Computed values

## Co3Pt6Cu2Ni [C2/m]
HSE06 hybrid DFT results
magnetic moment per atom: 0.74 μB/atom

## Ca$_{4}$SSe$_{2}$Te [P$\bar{4}$m2]
GGA-PBEsol results
average electron effective mass: 0.30 m_e